Simulation summary

r²SCAN+rVV10 predicts that amorphous Si64Mg29Al7 oxide (remark: a learned potential made the glass; this method failed its lab check; its conductivities tend to be low) has an Allen-Feldman thermal conductivity at 300 K of 0.999 W/m·K and a thermal diffusivity D at T = 300 K of 0.497 mm²/s. r²SCAN+rVV10 predicts that amorphous Zn49In39Al12 oxide (remark: a learned potential made the glass) has a harmonic heat capacity at 500 K of 0.508 J g⁻¹ K⁻¹ and a harmonic heat capacity at 600 K of 0.523 J g⁻¹ K⁻¹. r²SCAN+rVV10 predicts that melt-quenched amorphous Hf₂₀.₈Al₁₂Ti₂.₅O₆₄.₇ (remark: a learned potential made the glass) has a κ_min (Cahill-Pohl, 300 K) of 1.0 W/m·K, a Cahill–Pohl κ_min(T → ∞) of 1.2 W/m·K, a longitudinal sound velocity v_l of 5.31 km s⁻¹ and a transverse elastic wave velocity of 2.76 km s⁻¹. r²SCAN+rVV10 gives melt-quenched amorphous In₃₁.₈Al₅.₃Mg₃.₇O₅₉.₃ (remark: a learned potential made the glass) a harmonic heat capacity at 100 K of 0.171 J g⁻¹ K⁻¹, a harmonic heat capacity at 150 K of 0.254 J g⁻¹ K⁻¹, a harmonic heat capacity at 200 K of 0.319 J g⁻¹ K⁻¹, a harmonic heat capacity at 250 K of 0.366 J g⁻¹ K⁻¹, a harmonic heat capacity at 300 K of 0.400 J g⁻¹ K⁻¹ and a harmonic heat capacity at 400 K of 0.443 J g⁻¹ K⁻¹. r²SCAN+rVV10 gives amorphous As16Ga10Te74 (remark: a learned potential made the glass; this method failed its lab check; its conductivities tend to be low) a κ_AF at 600 K of 0.132 W/m·K. r²SCAN with HSE06's shift predicts that amorphous Sb40Te60 (remark: a learned potential made the glass; this method failed a lab check: Tauc gap, between like materials) has a calculated optical gap E_opt from Tauc extrapolation of 0.720 eV. r²SCAN with HSE06's shift predicts that melt-quenched amorphous GaSbTe (atomic ratio Ga:Sb:Te = 28:32:40) (remark: a learned potential made the glass; this method failed a lab check: Tauc gap, between like materials) has a calculated optical gap E_opt from Tauc extrapolation of 0.624 eV. r²SCAN+rVV10 gives melt-quenched amorphous La–Zr–Al–Hf–O–N (18.6 at.% La, 9.5 at.% Zr, 5.7 at.% Al, 4.2 at.% Hf, 58.3 at.% O and 3.7 at.% N) (remark: a learned potential made the glass) a mass density ρ_m of 6.004 g/cm³, a Young's modulus (Y) of 94.768 GPa, an average cation CN of 6.061, a mean nearest-neighbour bond distance of 2.280 Å and a formation energy per atom (E_form) of -3.519 eV/atom.